HSE06 gives vanadium replacing Al in ordered Ga0.125Al0.875N (space group Cm, No. 8) (ordered alloy, Wyckoff position 4b, coordinated by 4 N at an average distance of 1.89 Å) a V–N nearest-neighbour bond length for charge -1 of 2.04 Å and a vanadium displacement from the lattice site in the -1 charge state of 0.07 Å.